Simulation summary

- an isolated pair of neutral Rb and Cd atoms, lowest electronic state found, relative to the separate atoms: scalar-relativistic MP2 (remark: not checked against measurements) interaction energy (2.6 Å apart) 1.297 eV, interaction energy (2.8 Å apart) 0.729 eV, interaction energy (3 Å apart) 0.388 eV, interaction energy (3.25 Å apart) 0.155 eV, interaction energy (3.5 Å apart) 0.042 eV
- freestanding (101)-oriented tetragonal Hf₀.₅Zr₀.₅O₂ (P42/nmc) thin film with a thickness of 2 cation layers, indices in the a, b, c = 3.6, 3.6, 5.2 Å setting, Hf/Zr alternating plane by plane, after adsorption of 4 H₂O per side per 45 Å² cell: r2SCAN+rVV10 (remark: not checked against measurements) mean bond length of O bound to 3 cations (at the surface) 2.10 Å, mean Bader charge of O bound to 3 cations (at the surface) -1.29 e, mean bond length of O bound to 4 cations (at the surface) 2.25 Å, mean Bader charge of O bound to 4 cations (at the surface) -1.34 e, mean bond length of OH bound to 1 cation (at the surface) 2.10 Å, mean Bader charge of OH bound to 1 cation (at the surface) -0.69 e
- H₂ on Al/Ni-terminated NiAl(110): r2SCAN+rVV10//rev-vdW-DF2 (remark: the same calculation in rev-vdW-DF2 missed its lab check) adsorption energy (negative if bound) -0.04 eV
- clean (001) surface of C54-TiSi₂, reaction Mo(NMe2)4 → Mo(NMe2)3* + NMe2* (Mo(NMe2)4 = tetrakis(dimethylamido)molybdenum), cell footprint 1.57 nm²: optB88-vdW//r2SCAN+rVV10 (remark: not checked against measurements; a structure isn't fully relaxed; other bonds change too; the slab has a lower form) reaction energy (from the separated reactants to the adsorbed products, with the surface annealed) -3.87 eV
- gaseous [InI3]2, name: indium triiodide dimer: r2SCAN-D4//ωB97X-D3(BJ) (remark: not checked against measurements; probably a little low, as the bonds to iodine come out too short) vertical electron affinity 1.78 eV, anion vertical detachment energy 3.62 eV
- the gas-phase dissociative ionization e⁻ + SiMeCl2 → SiCl2 + CH3⁺ + 2 e⁻: PBE0-D3(BJ)//ωB97X-D3(BJ) (remark: not checked against measurements) thermochemical threshold energy at 0 K 12.16 eV
- gaseous Hf(NH2)2(NMe2), name: diamido(dimethylamido)hafnium: binary-encounter-Bethe (BEB) theory on Hartree-Fock orbitals with an ωB97M-V threshold (remark: not checked against measurements; Hartree-Fock's electronic state may differ from DFT's) total electron-impact ionization cross section at 50 eV 17.1 Å², total electron-impact ionization cross section at 70 eV 18.0 Å², total electron-impact ionization cross section at 100 eV 17.4 Å², total electron-impact ionization cross section at 200 eV 13.8 Å², total electron-impact ionization cross section at 500 eV 8.11 Å², total electron-impact ionization cross section at 1000 eV 4.92 Å²
- gas-phase ion-pair formation e⁻ + Ga(allyl)2 → Ga(allyl)⁺ + allyl⁻ + e⁻: PBE0-D3(BJ)//ωB97X-D3(BJ) (remark: not checked against measurements) thermochemical threshold energy at 0 K 7.42 eV
- 4H-SiC (P6₃mc), interstitial Cl atom, in the energetically most favorable arrangement on its migration route: DFT-r2SCAN (remark: not checked against measurements) lowest principal value of the elastic dipole (positive if it expands the crystal) (charge +1, Fermi level at the valence band top) 11.7 eV, middle principal value of the elastic dipole (positive if it expands the crystal) (charge +1, Fermi level at the valence band top) 16.9 eV, highest principal value of the elastic dipole (positive if it expands the crystal) (charge +1, Fermi level at the valence band top) 43.3 eV
- amorphous GaZnO_x (Ga/Zn = 5/1), O atom (bonded to 3 Ga; 2.60 Å from the defect) at an O vacancy holding one H (charge -1; as H on metal; the missing O was bonded to 3 Ga; nearest metals Ga at 1.5 Å, Ga at 1.7 Å, Ga at 2.1 Å, Ga at 3.2 Å and Ga at 3.4 Å): DFT-r2SCAN (remark: such values missed their lab check; a learned potential made the glass; metals trap two of the electrons, and in HSE06 such forms are almost never as stable as charge +1) quadrupole coupling C_Q of ¹⁷O 5.69 MHz, field-gradient asymmetry η 0.29
- C (Fd-3m), substitutional Pt, [defect] = 1×10²⁰ cm⁻³, q = +2, ignoring scattering from mobile carriers: r2SCAN + T-matrix and Boltzmann transport (remark: this method missed its lab check on dopants that give free carriers) lattice thermal conductivity at 200 K 510 W/(m K), lattice thermal conductivity at 400 K 467 W/(m K), lattice thermal conductivity at 600 K 422 W/(m K)
- amorphous HfO₂ with 6.7 OH per 100 Å² of surface, reaction O-[C4H12NSi]* + HfCl4 → O-HfCl3* + [C4H12NSi]Cl at a full inhibitor layer of bis(dimethylamino)dimethylsilane (bound by SiMe2(NMe2)2 + H* → SiC4H12N* + C2H7N; 1.7 per nm²), less one molecule per cell,, cell footprint 1.19 nm²: rev-vdW-DF2//r2SCAN+rVV10 (remark: not checked against measurements; from a constrained structure, not a true saddle; one patch of a glass that a learned potential made; other bonds change too) transition-state energy (relative to the separated reactants) -0.12 eV, activation barrier (from the adsorbed state) 1.66 eV
- gas-phase reaction HCl + Si(CH3)(OSiH3)3 → CH4 + SiCl(OSiH3)3, second reactant: a molecular model of a methyl; surface modeled: a low-k organosilicate: PBE0-D3(BJ)//ωB97X-D3(BJ) (remark: not checked against measurements) reaction enthalpy at 298 K -90.3 kJ/mol
- otherwise clean Si0.5Ge0.5(001)-2×1, strained to the lattice of Si (−2.0%), reaction H* + H* → H2(g) (recombinative desorption) at neighbouring atoms of two dimers in one row (Si-H and Si-H), 2.36 nm² cell: rev-vdW-DF2//r2SCAN+rVV10 (remark: not checked against measurements; includes a rearrangement after desorption; one random arrangement of the alloy) desorption energy of the gaseous product -0.02 eV
- CH₃ on hydroxylated α-Al₂O₃(0001) with 15.3 bridging OH per nm², 0.73 intact molecules per nm²: r2SCAN+rVV10 (remark: not checked against measurements) adsorption energy (negative if bound) -0.22 eV
- attack of H₃PO₄ on Si(OH)₃-OGa(OH)₂(H₂O) (a cluster representing gallium silicate) that breaks the Si–O bond in water, 3 additional explicit water molecules, 1 M etchant, associative mechanism: ωB97M-V/SMD//B3LYP-D4 (remark: this method missed its lab check; the metal has fewer neighbors than in many solids, so may react far more easily than its film; the metal may hold too few waters; forms with a further bridge, which can be much lower, were left out) gas-phase electronic part of the Gibbs energy barrier at 25 °C 79.5 kJ/mol, continuum solvation part of the Gibbs energy barrier at 25 °C -6.9 kJ/mol, zero-point part of the Gibbs energy barrier at 25 °C -11.4 kJ/mol, thermal enthalpy part of the Gibbs energy barrier at 25 °C -4.1 kJ/mol, entropic (-TΔS) part of the Gibbs energy barrier at 25 °C 8.9 kJ/mol
- 2H-MoSe2 (P63/mmc) with V on 2% of the Mo sites (3.2×10²⁰ cm⁻³), bulk layered crystal, periodic array of neutral dopants, at the undoped r2SCAN+rVV10 lattice, no spin-orbit coupling: TASK on r2SCAN+rVV10 geometries (remark: the same calculation in HSE06 missed its lab check) optical effective mass along c (undoped host with as many holes in rigid bands) 1.13 m_e, optical effective mass perpendicular to c (undoped host with as many holes in rigid bands) 0.826 m_e
- 1T-HfS2 (P-3m1), In on Hf's site: r2SCAN+rVV10 unpaired electrons (charge 0) 1, unpaired electrons (charge -1) 0.0
- loss of Cl⁻ from MoO₂FCl on gas-phase electron attachment to leave neutral MoO₂F: CCSD(T)//ωB97X-D3(BJ) (remark: not checked against measurements; some of this molecule's thresholds have a large triples correction) thermochemical threshold energy at 0 K 0.71 eV
- Zn-doped orthorhombic Pbcn Hf₀.₅Zr₀.₅O₂ with 3.12% of cation sites doped and charge-compensating O vacancies on 1.56% of O sites, stress-free, Zr₁₆Hf₁₅ZnO₆₃ SQS supercell, one configuration: r2SCAN+rVV10 (remark: not checked against measurements) theoretical band gap (counting any defect levels) 4.0 eV
- reaction Rh(hfac)(CO)* → Rh(hfac)* + CO* on Rh(111), hfac: hexafluoroacetylacetonate: r2SCAN+rVV10//rev-vdW-DF2 (remark: this method puts whole depositions too far uphill; the slab's lower magnetic state isn't used) reaction energy (each species adsorbed separately) 0.28 eV
- clean (110) facet of W, MoCl5 adsorbed on a full inhibitor layer of tris(dimethylamino)(methyl)silane (bound by SiMe(NMe2)3 → SiC5H15N2* + C2H6N*; 1.3 per nm²), less one molecule per cell,, supercell area 1.48 nm², p_gas = 10 Pa: transition-state theory on optB88-vdW//r2SCAN+rVV10 (remark: not checked against measurements; with estimated vibrations) log10 of the equilibrium fractional coverage by the intact molecule, ignoring reactions (400 °C) 0.0
- monoclinic ZrO₂ (P2₁/c), Si replacing O, 4e Wyckoff site, 3 Zr + 1 O neighbours, mean distance 2.21 Å, chemical potentials set to the elemental phases: rev-vdW-DF2 with HSE06 band edges (remark: an unsure finite-size correction; not checked against measurements) formation energy with Fermi level in mid gap 5.25 eV, most stable charge with Fermi level in mid gap 4 e
- *C₂H₄ → *CH₂CH + *H on CH₃C*-precovered Ir(111), 3.9 CH₃C* nm⁻², 1.03 nm² of surface per periodic cell: RPBE//rev-vdW-DF2 (remark: any barrier to entering the layer is left out) energy of the transition state relative to the gas-phase reactant 0.42 eV
- V lattice-matched in-plane to an Ir(100) substrate: DFT-PBEsol (remark: the same calculation in r2SCAN+rVV10 missed its lab check on wetting; a layer relaxed to another structure in this method) energy per atom to add monolayer 2 from the unstrained bulk metal -0.06 eV, energy per atom to add monolayer 3 from the unstrained bulk metal 0.17 eV
- (CH₃)₃CN_ads → CH₃C(CH₂)(CH₃)N_ads + H_ads on silicon-terminated TaSi₂(10-12): rev-vdW-DF2 (remark: this method missed its lab check; the surface itself rearranges) activation barrier from the adsorbed reactant 1.60 eV
- amorphous GaZnO_x (Ga/Zn = 1/1), O atom (bonded to 2 Ga and 1 Zn; 3.12 Å from the defect) at interstitial H (charge -1; as a hydroxyl; nearest metals Zn at 2.3 Å, Ga at 2.3 Å, Ga at 2.5 Å, Ga at 3.2 Å and Zn at 3.3 Å): LAK on r2SCAN geometries (remark: such values missed their lab check; a learned potential made the glass; it may ionize in a larger cell; metals trap two of the electrons, and in HSE06 such forms are almost never as stable as charge +1; includes a lasting rearrangement of the glass) quadrupole coupling C_Q of ¹⁷O 5.29 MHz
- aq. H₂O₂ oxidation of Ga(OH)₂(H₂O)-NH₂ (Ga-N bond, GaN cluster model), 3 additional explicit water molecules, 1 M etchant, stepwise oxidation: ωB97M-V/SMD//B3LYP-D4 (remark: this method missed its lab check; probably too high, as this functional overestimates saddles with a long O-O bond; includes the metal's uptake of water; the metal may hold too few waters) electronic energy of the second transition state relative to the separated reactants (N-O forms, Ga-N breaks, O-O breaks and H transfer) 110.2 kJ/mol
- short-circuited Au(111)/wurtzite GaN(0001)/Au(111) capacitor, 8 cation planes in the film, lattice mismatch taken up by straining the fcc gold, sharp-interface monodomain model: PBEsol with a finer k-mesh on r2SCAN+rVV10 geometries (remark: the same calculation in HSE06 missed its lab check; in GaN, electron barriers came out too high and hole barriers too low) electron barrier (interface that the polarization points away from) 1.43 eV, electron barrier (interface that the polarization points toward) 0.69 eV, hole barrier (interface that the polarization points away from) 0.52 eV, hole barrier (interface that the polarization points toward) 1.25 eV
- the gas-phase dissociative ionization e⁻ + ZnEt2(NHMe2) → ZnEt2 + HNMe2⁺ + 2 e⁻: r2SCAN-D4//ωB97X-D3(BJ) (remark: not checked against measurements) thermochemical threshold energy at 0 K 8.40 eV
- polar orthorhombic (Pca21) Hf₀.₅Zr₀.₅O₂ with Gd on 6.25% of the cation sites and compensating vacancies on 1.56% of the O sites, zero stress, single Hf₁₅Zr₁₅Gd₂O₆₃ SQS, single domain, axis 1 ∥ long axis, axis 3 ∥ P (fluorite reference): DFT (LDA) (remark: not checked against measurements) elastic constant C44 85 GPa, elastic constant C55 84 GPa, elastic constant C66 120 GPa
- isolated Na⁰–Ca⁰ atom pair, in the lowest electronic state located: scalar-relativistic r2SCAN energy of the next electron configuration found above the lowest (3.25 Å apart) 0.63 eV